{"formula": "In3Na5O4", "sg": "C2/m", "xc": "SevenNet-0 (machine-learned potential)", "enthalpy of formation [eV/atom]": -1.0}
{"formula": "Pt2Pd3RuSi3 (platinum palladium ruthenium silicide)", "sg": "Pm, no. 6", "xc": "PBEsol", "electronic DOS in a window of about ±0.2 eV centered on the Fermi energy [states/eV per atom]": 0.409}